DFT results

Y<sub>6</sub>Se<sub>5</sub> (001) (space group C2/m, no. 12), a half-occupied layer of Se termination above 3 Y | r2SCAN+rVV10 | outer atoms move out from slab middle (Se): 0.03 Å
La<sub>2</sub>Au<sub>5</sub>Al<sub>8</sub>Si<sub>2</sub> (170) (space group Cmmm, no. 65), AlSi termination above Al | r2SCAN meta-GGA | outer atoms move out from slab middle (Al): -0.27 Å | outer atoms move out from slab middle (Si): -0.26 Å
CsNiCl<sub>3</sub> (cesium nickel trichloride) (space group P6<sub>3</sub>/mmc, no. 194), (10-10) face, Cs termination above Cl | r2SCAN+U+rVV10 | outer atoms move out from slab middle (Cs): -0.18 Å
BaPd<sub>5</sub> (0001) (space group P6/mmm, no. 191), a half-occupied layer of BaPd<sub>2</sub> termination above 3 Pd | r2SCAN meta-GGA | outer atoms move out from slab middle (Ba): -0.33 Å | outer atoms move out from slab middle (Pd): -0.11 Å